Relaxed structures from a DFT study of interstitial O near the interface of monoclinic HfO2(001) on amorphous SiO2

They can include metastable forms and reference structures, such as a clean host or a free molecule. Learned potentials proposed many of the starting structures, and made any amorphous part.

A periodic cell (Hf50O179Si39, charge -1, net moment 1 μB), relaxed in r2SCAN:
268
Lattice="11.4649 0 0 0.1224 11.5557 0 0 0 26.6217" pbc="T T T"
O 0.519 4.098 0.045
O 10.469 1.865 0.098
O 2.864 8.653 0.094
O 7.922 8.852 0.101
O 3.427 11.33 0.073
O 1.152 6.743 0.201
O 6.143 4.168 0.284
O 2.76 2.307 0.499
O 9.641 5.316 0.527
O 0.572 9.331 0.508
O 7.435 0.275 0.614
Hf 5.663 11.422 0.679
O 5.434 7.02 0.771
Hf 3.521 6.792 0.973
Hf 9.979 9.039 0.975
Hf 0.761 2.253 1.216
Hf 7.745 4.514 1.229
Hf 9.107 0.809 1.4
Hf 4.718 3.204 1.369
Hf 2.398 10.119 1.548
Hf 0.123 5.6 1.583
O 3.6 4.901 1.736
Hf 6.81 8.005 1.672
O 1.176 0.333 1.759
O 8.303 2.715 1.796
O 5.844 9.746 1.872
O 10.622 7.376 1.987
O 5.467 1.466 2.343
O 10.122 10.714 2.393
O 0.908 3.793 2.535
O 7.744 6.187 2.45
O 3.289 8.382 2.565
O 10.802 1.772 2.728
O 8.605 8.697 2.703
O 6.29 4.045 2.809
O 1.692 6.301 2.793
O 3.857 10.995 2.757
O 3.551 2.879 3.225
O 10.328 5.144 3.229
O 8.138 0.591 3.278
O 1.248 9.767 3.269
O 5.899 7.614 3.499
Hf 0.208 0.033 3.65
Hf 7.144 2.328 3.687
Hf 2.62 4.641 3.689
Hf 9.489 7.003 3.703
Hf 4.839 9.382 3.744
Hf 3.976 1.079 4.024
Hf 1.777 7.958 4.128
Hf 8.664 10.329 4.094
Hf 10.855 3.379 4.155
Hf 6.321 5.712 4.169
O 1.937 0.828 4.38
O 4.322 5.425 4.448
O 6.652 10.078 4.436
O 8.853 3.065 4.501
O 11.228 7.593 4.538
O 5.871 1.347 5.025
O 10.55 10.579 5.034
O 1.313 3.665 5.087
O 8.227 5.959 5.105
O 3.657 8.279 5.149
O 11.149 1.498 5.318
O 8.944 8.422 5.334
O 4.373 10.76 5.331
O 6.606 3.814 5.38
O 2.064 6.107 5.389
O 3.603 2.063 5.902
O 10.501 4.411 5.949
O 1.372 8.988 5.916
O 8.284 11.327 5.925
O 5.957 6.607 6.041
Hf 1.594 1.768 6.272
Hf 10.846 8.666 6.32
Hf 6.278 10.998 6.295
Hf 8.481 4.091 6.358
Hf 3.929 6.384 6.365
Hf 9.903 0.456 6.718
Hf 5.325 2.778 6.722
Hf 3.117 9.683 6.74
Hf 0.778 5.096 6.777
Hf 7.701 7.379 6.776
O 2.126 11.465 6.993
O 8.991 2.285 7.141
O 4.367 4.558 7.11
O 6.706 9.151 7.06
O 11.323 6.895 7.199
O 10.896 10.312 7.623
O 6.234 1.08 7.655
O 1.662 3.382 7.689
O 4.016 7.975 7.749
O 8.588 5.689 7.762
O 0.109 1.331 7.914
O 4.791 10.561 7.915
O 7.024 3.666 8.001
O 2.452 5.939 8.01
O 9.351 8.245 7.961
O 8.859 0.137 8.534
O 4.312 2.478 8.546
O 2.046 9.347 8.512
O 11.157 4.746 8.603
O 6.679 7.075 8.659
Hf 7.914 1.921 8.931
Hf 5.671 8.849 8.931
Hf 1.112 11.155 8.853
Hf 3.339 4.246 8.969
Hf 10.244 6.583 9.031
Hf 4.743 0.642 9.313
Hf 0.185 2.932 9.339
Hf 2.528 7.566 9.444
Hf 9.387 9.846 9.354
Hf 7.099 5.262 9.457
O 2.725 0.344 9.599
O 7.399 9.561 9.69
O 5.104 4.938 9.83
O 9.654 2.443 9.924
O 0.553 7.143 9.871
O 11.284 10.182 10.177
O 6.651 0.898 10.258
O 2.032 3.224 10.274
O 8.992 5.451 10.406
O 4.471 7.78 10.377
O 0.481 1.068 10.477
O 5.148 10.268 10.496
O 7.374 3.356 10.561
O 2.846 5.644 10.618
O 9.742 8.007 10.583
O 4.374 1.619 11.094
O 2.135 8.768 11.098
O 11.253 3.88 11.222
O 8.97 10.933 11.16
Hf 2.339 1.208 11.522
Hf 9.224 3.742 11.548
O 6.728 6.147 11.508
Hf 4.713 5.915 11.645
Hf 0.15 8.389 11.6
Hf 7.037 10.452 11.608
Hf 10.573 0.22 11.74
Hf 6.195 2.202 11.905
Hf 3.902 9.421 11.917
Hf 1.533 4.558 12.021
O 2.984 11.078 12.203
O 7.617 8.777 12.407
O 5.061 3.941 12.492
Hf 8.45 7.044 12.485
O 1.275 6.751 12.582
O 11.209 10.092 12.674
O 9.554 1.654 12.793
O 2.607 2.872 12.777
O 6.749 0.53 12.907
O 3.9 7.598 12.94
O 0.693 0.651 13.049
O 9.702 5.197 13.045
O 7.745 3.196 13.119
O 10.362 7.737 13.133
O 5.404 10.25 13.112
O 3.22 5.316 13.227
Si 4.014 3.186 13.54
O 4.898 1.768 13.616
Si 2.599 6.788 13.55
O 0.631 4.401 13.764
Si 5.299 0.103 14.03
O 1.613 9.495 14.039
Si 8.768 2.341 14.089
Si 0.688 10.938 14.121
Si 10.629 4.641 14.32
O 8.025 6.815 14.406
O 3.954 11.393 14.743
O 9.892 3.273 14.759
O 10.703 10.78 14.936
O 3.82 3.577 15.06
O 2.291 7.212 15.075
O 1.384 0.047 15.439
O 6.152 0.094 15.422
O 8.096 1.68 15.39
Si 1.762 8.702 15.468
O 10.754 5.459 15.7
O 9.128 8.814 15.779
Si 8.228 7.467 15.856
Si 2.959 11.13 15.946
Si 10.458 9.669 16.075
O 0.303 8.694 16.151
Si 6.79 1.286 16.275
O 2.846 9.53 16.332
O 6.769 7.793 16.447
O 5.835 2.603 16.482
Si 4.492 3.52 16.514
O 4.749 5.074 16.875
O 8.874 6.511 17.024
Si 10.278 5.75 17.211
O 3.301 0.331 17.299
O 3.364 2.957 17.522
O 10.299 10.406 17.497
O 4.534 7.644 17.66
O 7.132 0.721 17.76
Si 6.035 8.265 17.784
O 11.436 6.668 17.875
O 6.251 9.851 17.885
Si 4.133 6.099 17.967
O 2.535 5.97 18.104
Si 2.986 1.575 18.261
O 10.119 4.514 18.287
O 1.435 1.558 18.707
Si 7.015 10.993 18.737
Si 1.182 6.359 18.891
Si 10.075 10.539 19.074
O 6.614 7.659 19.191
O 4.868 5.67 19.348
O 8.469 10.563 19.344
O 3.953 1.502 19.543
O 10.683 0.322 19.603
Si 10.763 4.311 19.784
O 0.694 5.138 19.841
O 1.454 7.676 19.766
Si 0.379 1.393 19.922
O 10.799 9.307 19.86
O 5.997 11.267 19.968
O 11.071 2.781 20.137
Si 6.097 6.418 20.078
O 7.344 5.431 20.327
Si 0.758 8.903 20.522
O 1.837 10.123 20.494
Si 4.816 0.718 20.643
O 9.778 4.835 20.965
O 1.217 0.981 21.269
O 5.774 1.772 21.398
O 5.484 6.846 21.53
Si 8.298 4.995 21.557
Si 2.231 11.221 21.634
O 3.831 11.532 21.603
O 5.183 4.221 21.996
O 7.708 3.578 22.145
O 0.513 8.502 22.078
Si 6.195 3 22.329
Si 5.018 5.72 22.593
O 8.266 6.17 22.703
O 3.524 5.868 23.126
O 1.75 10.588 23.071
Si 0.743 9.339 23.435
O 6 2.428 23.843
O 5.979 5.822 23.893
Si 7.372 6.599 24.003
O 10.783 9.841 23.983
O 10.088 0.724 24.328
O 7.096 8.167 24.253
O 11.213 3.002 24.407
O 1.691 4.688 24.355
O 8.267 10.411 24.488
O 3.485 1.437 24.572
Si 3.2 5.187 24.569
O 1.321 8.385 24.602
O 10.694 5.519 24.751
Si 9.787 10.785 24.808
Si 4.773 2.424 24.873
O 4.125 3.893 24.913
Si 0.313 4.373 25.059
Si 11.063 1.63 25.2
O 8.129 6.033 25.328
Si 7.254 9.419 25.288
O 1.094 1.075 25.66
O 3.431 6.217 25.732
O 5.925 10.212 25.706
Si 9.676 6.234 25.78
Si 2.728 1.099 25.968
O 10.122 7.747 25.995
Si 1.364 8.227 26.201
O 5.195 1.835 26.344
O 9.95 10.792 26.425

A periodic cell (Hf50O179Si39, charge +2), relaxed in r2SCAN:
268
Lattice="11.4649 0 0 0.1224 11.5557 0 0 0 26.6217" pbc="T T T"
O 0.523 4.079 0.026
O 10.476 1.841 0.072
O 2.881 8.64 0.07
O 7.932 8.857 0.099
O 3.431 11.314 0.069
O 1.177 6.727 0.193
O 6.106 4.155 0.269
O 2.765 2.288 0.487
O 9.654 5.288 0.546
O 0.585 9.306 0.486
O 7.442 0.26 0.599
Hf 5.67 11.406 0.637
O 5.468 7.001 0.734
Hf 3.555 6.781 0.906
Hf 9.989 9.025 0.943
Hf 0.765 2.24 1.185
Hf 7.723 4.511 1.189
Hf 4.693 3.19 1.346
Hf 9.112 0.803 1.366
Hf 2.394 10.1 1.519
Hf 0.128 5.586 1.557
Hf 6.817 8.006 1.649
O 3.583 4.905 1.73
O 1.17 0.314 1.752
O 8.283 2.708 1.778
O 5.829 9.735 1.863
O 10.627 7.365 1.985
O 5.459 1.461 2.346
O 7.741 6.176 2.437
O 10.116 10.706 2.378
O 0.902 3.777 2.52
O 3.276 8.359 2.551
O 10.799 1.762 2.716
O 8.604 8.686 2.699
O 6.279 4.045 2.792
O 1.654 6.282 2.823
O 3.834 10.975 2.764
O 3.527 2.861 3.211
O 10.328 5.132 3.233
O 8.13 0.577 3.264
O 1.234 9.744 3.26
O 5.884 7.596 3.48
Hf 0.198 0.009 3.615
Hf 7.125 2.309 3.639
Hf 2.611 4.628 3.661
Hf 9.484 6.981 3.671
Hf 4.819 9.358 3.715
Hf 3.962 1.062 3.991
Hf 10.846 3.364 4.117
Hf 6.307 5.702 4.131
Hf 1.758 7.942 4.099
Hf 8.653 10.318 4.057
O 1.92 0.807 4.383
O 6.639 10.055 4.434
O 8.84 3.05 4.487
O 4.307 5.413 4.453
O 11.211 7.582 4.546
O 5.852 1.325 5.019
O 10.531 10.556 5.027
O 1.294 3.645 5.083
O 8.206 5.939 5.096
O 3.633 8.256 5.146
O 11.131 1.478 5.321
O 8.922 8.401 5.341
O 4.351 10.73 5.335
O 6.58 3.793 5.362
O 2.047 6.084 5.41
O 3.581 2.052 5.888
O 1.352 8.973 5.928
O 8.268 11.315 5.918
O 10.487 4.388 5.953
O 5.944 6.601 6.039
Hf 1.582 1.748 6.24
Hf 8.466 4.074 6.3
Hf 3.919 6.377 6.339
Hf 10.828 8.652 6.291
Hf 6.266 10.98 6.259
Hf 9.883 0.447 6.669
Hf 5.307 2.754 6.673
Hf 0.77 5.063 6.739
Hf 7.685 7.367 6.741
Hf 3.095 9.667 6.714
O 2.096 11.45 7.014
O 8.96 2.268 7.136
O 4.341 4.54 7.112
O 6.693 9.139 7.081
O 11.301 6.86 7.198
O 10.863 10.314 7.622
O 6.208 1.069 7.652
O 1.635 3.364 7.698
O 8.559 5.669 7.75
O 3.987 7.97 7.756
O 0.074 1.331 7.946
O 4.765 10.542 7.918
O 6.987 3.644 7.978
O 2.426 5.932 8.04
O 9.343 8.228 7.982
O 8.829 0.137 8.527
O 4.26 2.44 8.52
O 2.018 9.33 8.546
O 11.136 4.712 8.638
O 6.652 7.053 8.674
Hf 1.069 11.135 8.84
Hf 7.893 1.908 8.886
Hf 3.304 4.208 8.912
Hf 5.645 8.825 8.909
Hf 10.233 6.528 8.964
Hf 4.701 0.609 9.252
Hf 0.121 2.886 9.339
Hf 9.377 9.876 9.295
Hf 7.051 5.213 9.375
Hf 2.473 7.561 9.418
O 2.687 0.301 9.621
O 7.386 9.547 9.707
O 5.05 4.905 9.835
O 9.612 2.53 9.91
O 0.495 7.122 9.902
O 6.586 0.85 10.249
O 11.252 10.139 10.177
O 1.96 3.226 10.298
O 8.915 5.47 10.41
O 4.399 7.743 10.391
O 0.439 1.023 10.542
O 7.307 3.334 10.545
O 5.117 10.223 10.505
O 2.8 5.601 10.65
O 9.661 7.974 10.622
O 4.307 1.621 11.055
O 8.963 10.935 11.139
O 2.08 8.701 11.2
O 11.208 3.95 11.421
Hf 2.322 1.173 11.494
O 6.65 6.141 11.455
Hf 9.153 3.674 11.634
Hf 4.672 5.899 11.621
Hf 7.044 10.456 11.575
Hf 0.109 8.247 11.693
Hf 6.113 2.193 11.788
Hf 10.741 11.548 11.811
Hf 1.59 4.546 11.943
Hf 3.863 9.402 11.906
Hf 8.422 7.073 11.97
O 2.958 11.063 12.268
O 7.47 8.709 12.354
O 4.995 3.869 12.509
O 1.236 6.638 12.686
O 11.057 9.857 12.673
O 9.633 1.676 12.785
O 2.549 2.858 12.783
O 7.199 0.662 12.861
O 3.882 7.591 12.981
O 7.613 3.071 13.054
O 9.146 5.141 13.082
O 10.275 7.264 13.14
O 5.432 10.48 13.069
O 0.701 0.676 13.159
O 3.146 5.284 13.319
Si 3.976 3.082 13.546
O 4.776 1.579 13.579
Si 8.242 1.685 13.644
Si 2.591 6.788 13.613
O 0.251 3.847 13.83
Si 5.025 0.03 14.232
Si 9.756 6.123 14.219
O 1.572 9.79 14.269
O 0.516 2.874 14.515
Si 0.825 11.268 14.463
O 8.396 6.868 14.744
O 3.89 11.035 15.035
O 10.758 11.04 15.006
O 3.81 3.432 15.07
O 2.208 7.362 15.073
O 8.192 1.655 15.261
O 6.135 0.212 15.373
O 10.532 5.528 15.516
Si 1.578 8.783 15.56
O 1.498 0.366 15.733
O 8.933 9.238 15.83
O 11.488 8.688 16
Si 8.368 7.746 16.119
Si 10.385 9.897 16.101
Si 6.875 1.361 16.228
Si 2.907 11.099 16.308
O 5.973 2.712 16.386
Si 4.573 3.544 16.487
O 6.863 7.74 16.606
O 4.755 5.131 16.716
O 2.468 9.563 16.675
Si 10.471 5.892 17.156
O 9.287 6.995 17.227
O 3.462 0.299 17.544
O 3.531 2.944 17.55
O 0.437 6.516 17.53
O 10.437 10.57 17.543
O 7.207 0.783 17.693
O 4.607 7.686 17.69
O 6.334 9.919 17.832
Si 6.086 8.337 17.89
Si 4.325 6.098 17.951
O 10.203 4.712 18.259
O 2.788 5.898 18.32
Si 3.117 1.64 18.404
O 1.546 1.607 18.744
Si 7.068 11.076 18.711
Si 1.369 6.4 18.855
Si 10.141 10.664 19.125
O 5.25 5.599 19.169
O 6.659 7.811 19.316
O 8.523 10.67 19.315
O 1.475 7.82 19.585
O 10.739 0.442 19.662
O 4.046 1.678 19.701
Si 10.833 4.437 19.781
O 0.722 5.318 19.855
O 10.833 9.404 19.874
O 6.006 11.335 19.891
Si 0.468 1.488 19.958
O 11.192 2.905 20.056
Si 6.243 6.458 20.102
O 7.528 5.558 20.392
Si 0.818 8.978 20.48
O 1.877 10.214 20.473
Si 4.899 0.76 20.715
O 9.879 4.868 21.01
O 1.294 1.063 21.304
O 5.944 1.699 21.495
O 5.451 6.792 21.477
Si 8.412 5.033 21.636
O 3.892 11.549 21.621
Si 2.28 11.271 21.652
O 5.254 4.166 21.944
O 0.615 8.504 22.018
O 7.793 3.611 22.175
Si 6.295 2.996 22.367
Si 5.037 5.655 22.551
O 8.357 6.173 22.808
O 3.54 5.785 23.072
O 1.775 10.604 23.064
Si 0.783 9.33 23.399
O 6 5.773 23.849
O 6.057 2.478 23.894
O 10.805 9.807 23.932
Si 7.373 6.565 24.051
O 10.111 0.691 24.297
O 1.671 4.714 24.337
O 7.078 8.128 24.283
O 11.231 2.976 24.382
Si 3.196 5.162 24.533
O 8.288 10.371 24.459
O 3.52 1.408 24.558
O 1.34 8.369 24.574
O 10.652 5.475 24.748
Si 9.811 10.749 24.767
Si 4.791 2.418 24.872
O 4.097 3.865 24.921
Si 0.304 4.354 25.038
Si 11.075 1.603 25.17
Si 7.267 9.405 25.273
O 8.086 5.999 25.41
O 1.108 1.061 25.65
O 3.456 6.217 25.675
O 5.938 10.204 25.685
Si 9.661 6.197 25.791
Si 2.742 1.081 25.946
O 10.117 7.711 25.993
Si 1.381 8.207 26.171
O 5.197 1.815 26.347
O 9.968 10.764 26.392

A periodic cell (Hf50O179Si39, charge +2, net moment 2 μB), relaxed in r2SCAN:
268
Lattice="11.4649 0 0 0.1224 11.5557 0 0 0 26.6217" pbc="T T T"
O 0.522 4.08 0.022
O 10.473 1.842 0.069
O 2.878 8.642 0.066
O 7.929 8.855 0.093
O 3.429 11.315 0.065
O 1.175 6.729 0.188
O 6.106 4.156 0.266
O 2.763 2.289 0.482
O 9.651 5.289 0.54
O 0.582 9.307 0.482
O 7.439 0.26 0.595
Hf 5.667 11.405 0.631
O 5.465 7.001 0.73
Hf 3.552 6.782 0.9
Hf 9.986 9.025 0.939
Hf 0.763 2.24 1.181
Hf 7.722 4.511 1.187
Hf 4.69 3.19 1.341
Hf 9.109 0.802 1.362
Hf 2.391 10.1 1.515
Hf 0.124 5.587 1.552
Hf 6.814 8.006 1.645
O 1.168 0.315 1.748
O 3.581 4.906 1.725
O 8.28 2.708 1.775
O 5.826 9.735 1.859
O 10.623 7.365 1.98
O 5.456 1.462 2.342
O 7.738 6.176 2.434
O 10.114 10.706 2.374
O 0.899 3.778 2.516
O 3.273 8.36 2.547
O 10.796 1.762 2.712
O 8.601 8.687 2.694
O 6.276 4.045 2.789
O 1.65 6.283 2.818
O 3.831 10.975 2.76
O 3.523 2.861 3.205
O 10.325 5.132 3.228
O 8.127 0.577 3.26
O 1.231 9.744 3.255
O 5.881 7.596 3.477
Hf 0.194 0.009 3.61
Hf 7.122 2.309 3.635
Hf 2.608 4.629 3.656
Hf 9.48 6.981 3.667
Hf 4.817 9.359 3.711
Hf 3.959 1.062 3.986
Hf 10.843 3.364 4.112
Hf 6.304 5.702 4.129
Hf 1.755 7.943 4.095
Hf 8.649 10.317 4.054
O 1.917 0.806 4.379
O 4.304 5.414 4.449
O 6.635 10.056 4.431
O 8.837 3.049 4.484
O 11.207 7.583 4.542
O 5.849 1.324 5.016
O 10.527 10.556 5.023
O 1.291 3.645 5.078
O 8.203 5.939 5.094
O 3.63 8.256 5.142
O 11.127 1.478 5.316
O 8.918 8.401 5.337
O 4.348 10.731 5.331
O 6.578 3.792 5.359
O 2.044 6.084 5.404
O 3.578 2.054 5.88
O 1.349 8.975 5.923
O 8.264 11.313 5.917
O 10.484 4.387 5.951
O 5.941 6.599 6.037
Hf 1.579 1.75 6.234
Hf 8.464 4.073 6.298
Hf 3.915 6.377 6.334
Hf 10.824 8.652 6.287
Hf 6.261 10.979 6.258
Hf 9.878 0.449 6.665
Hf 5.306 2.749 6.667
Hf 0.766 5.064 6.736
Hf 7.682 7.366 6.739
Hf 3.092 9.669 6.71
O 2.095 11.454 7.013
O 8.954 2.269 7.134
O 4.341 4.538 7.105
O 6.685 9.134 7.075
O 11.296 6.859 7.193
O 10.857 10.316 7.618
O 6.206 1.068 7.65
O 1.635 3.366 7.692
O 8.558 5.665 7.751
O 3.983 7.971 7.752
O 0.072 1.335 7.939
O 4.76 10.543 7.915
O 6.983 3.643 7.976
O 2.426 5.934 8.031
O 9.339 8.228 7.975
O 8.829 0.141 8.525
O 4.253 2.435 8.511
O 2.012 9.331 8.539
O 11.139 4.713 8.641
O 6.653 7.05 8.678
Hf 1.063 11.138 8.836
Hf 7.887 1.908 8.887
Hf 3.305 4.205 8.898
Hf 5.642 8.822 8.904
Hf 10.229 6.527 8.961
Hf 4.685 0.608 9.256
Hf 0.121 2.884 9.336
Hf 9.372 9.877 9.29
Hf 7.054 5.206 9.376
Hf 2.468 7.567 9.41
O 2.676 0.292 9.631
O 7.381 9.555 9.692
O 5.049 4.903 9.834
O 9.615 2.538 9.906
O 0.493 7.123 9.893
O 6.568 0.851 10.248
O 11.25 10.136 10.175
O 1.963 3.224 10.291
O 8.915 5.469 10.416
O 4.397 7.731 10.388
O 0.428 1.024 10.529
O 7.305 3.327 10.544
O 5.11 10.215 10.499
O 2.793 5.597 10.632
O 9.654 7.973 10.612
O 4.286 1.633 11.055
O 8.951 10.941 11.127
O 2.079 8.702 11.195
Hf 2.297 1.163 11.51
O 11.222 3.949 11.474
O 6.648 6.126 11.47
Hf 9.17 3.664 11.641
Hf 4.675 5.897 11.617
Hf 7.037 10.461 11.563
Hf 0.102 8.253 11.683
Hf 6.098 2.199 11.785
Hf 10.733 11.545 11.806
Hf 1.6 4.558 11.904
Hf 3.865 9.394 11.908
Hf 8.423 7.073 11.968
O 7.463 8.704 12.33
O 2.988 11.062 12.268
O 4.956 3.858 12.508
O 1.225 6.633 12.675
O 11.015 9.842 12.664
O 9.62 1.675 12.78
O 2.482 2.861 12.82
O 7.183 0.669 12.855
O 3.874 7.572 12.977
O 0.709 0.63 13.111
O 7.599 3.077 13.053
O 9.19 5.104 13.103
O 10.266 7.262 13.122
O 5.444 10.469 13.063
O 3.114 5.269 13.316
Si 3.939 3.069 13.547
O 4.734 1.562 13.575
Si 8.229 1.69 13.638
Si 2.577 6.778 13.607
Si 5.017 0.016 14.223
Si 9.766 6.126 14.213
O 1.566 9.763 14.246
Si 0.834 11.252 14.427
O 8.396 6.866 14.722
O 0.408 3.064 14.959
O 3.908 10.969 15.033
O 10.771 11.042 14.992
O 3.798 3.424 15.072
O 2.196 7.347 15.07
O 8.189 1.652 15.256
O 6.123 0.223 15.365
O 10.553 5.545 15.502
Si 1.562 8.769 15.547
O 1.524 0.36 15.683
O 8.925 9.242 15.804
O 11.469 8.677 15.974
O 0.757 3.253 16.096
Si 8.364 7.749 16.096
Si 10.38 9.897 16.079
Si 6.871 1.364 16.222
Si 2.909 11.079 16.289
O 5.976 2.719 16.378
Si 4.572 3.543 16.482
O 6.859 7.741 16.586
O 4.75 5.131 16.704
O 2.438 9.556 16.668
Si 10.476 5.904 17.142
O 9.285 7 17.204
O 3.461 0.291 17.519
O 0.433 6.536 17.533
O 10.434 10.565 17.523
O 3.541 2.939 17.553
O 7.198 0.782 17.688
O 4.606 7.685 17.677
O 6.333 9.916 17.822
Si 4.321 6.097 17.939
Si 6.086 8.333 17.875
O 10.202 4.722 18.243
O 2.784 5.897 18.308
Si 3.119 1.627 18.39
O 1.548 1.592 18.728
Si 7.067 11.071 18.703
Si 1.37 6.401 18.852
Si 10.142 10.656 19.108
O 5.247 5.596 19.156
O 6.66 7.804 19.299
O 8.525 10.664 19.3
O 10.742 0.433 19.647
O 1.487 7.813 19.593
O 4.046 1.655 19.689
Si 10.83 4.434 19.763
O 0.72 5.313 19.845
Si 0.468 1.483 19.941
O 10.837 9.395 19.854
O 6.01 11.323 19.891
O 11.19 2.9 20.025
Si 6.241 6.454 20.088
O 7.526 5.552 20.379
Si 0.818 8.977 20.474
O 1.875 10.214 20.467
Si 4.9 0.748 20.71
O 9.876 4.858 20.995
O 1.293 1.065 21.291
O 5.94 1.696 21.486
O 5.449 6.789 21.464
Si 8.41 5.027 21.623
Si 2.278 11.273 21.646
O 3.891 11.544 21.619
O 5.25 4.163 21.936
O 0.606 8.51 22.013
O 7.789 3.607 22.165
Si 6.292 2.993 22.358
Si 5.037 5.654 22.54
O 8.357 6.169 22.794
O 3.54 5.785 23.065
O 1.769 10.609 23.057
Si 0.778 9.334 23.394
O 6.002 5.774 23.836
O 6.054 2.475 23.885
O 10.801 9.81 23.93
Si 7.375 6.564 24.039
O 10.107 0.694 24.294
O 1.672 4.713 24.332
O 7.08 8.128 24.273
O 11.23 2.977 24.378
Si 3.196 5.163 24.526
O 8.284 10.373 24.456
O 3.517 1.409 24.553
O 1.337 8.373 24.568
O 10.654 5.478 24.744
Si 9.806 10.752 24.765
Si 4.79 2.418 24.866
O 4.098 3.866 24.916
Si 0.305 4.356 25.033
Si 11.072 1.605 25.166
Si 7.265 9.402 25.267
O 8.087 5.998 25.398
O 1.105 1.062 25.646
O 3.454 6.219 25.669
O 5.936 10.201 25.681
Si 9.66 6.198 25.785
Si 2.74 1.082 25.941
O 10.115 7.711 25.988
Si 1.378 8.209 26.166
O 5.196 1.816 26.341
O 9.964 10.766 26.389
